## MgZnSSe (space group P3m1), +2.4% equibiaxial strain in (0001), other strain components zero
HSE06@PBE results
calculated band gap: 2.84 eV

## Sr2HfPbO6 (space group P4/mmm)
rSCAN results
calculated band gap: 1.23 eV

## InGaO3 (space group I4/mcm), at 9 GPa
HSE06@PBE results
calculated band gap: 1.80 eV
lab value: InGaO3 (β-Ga2O3 type, C2/m) at ambient pressure: band gap 3.3 eV (approximate)

## Sn2GeMgO4, isolated sheet, uniaxial ε = +1.6% along the shortest lattice translation
r²SCAN+rVV10 results
calculated band gap: 2.69 eV

## CaCo2O4 (space group Fd-3m)
LDA results
calculated band gap: 0.88 eV

## HfNbV2Se8 (space group P2/m)
LDA results
calculated band gap: 0.00 eV

## La3ReO8 (space group Cmcm)
HSE06@PBE results
calculated band gap: 3.40 eV

## low clinoenstatite magnesium metasilicate
PBE results
calculated band gap: 4.89 eV
lab value: MgSiO3 (enstatite, Pbca): band gap 8.8 eV (300 K, normal-incidence specular reflectance)

## ordered SnS0.5Se0.5, isolated sheet
HSE06@PBE results
calculated band gap: 1.35 eV

## Ga5AlP6 (space group Pm)
HSE06@PBE results
calculated band gap: 2.25 eV

## Ge7Si5 (space group P3m1), -1.5% isotropic strain within the (10-10) plane
LDA results
remark: doubtful: the gap is so narrow that the bands may be crossed or inverted
calculated band gap: 0.03 eV

## InAl3AsSb3 (space group R3m)
PBE results
calculated band gap: 0.00 eV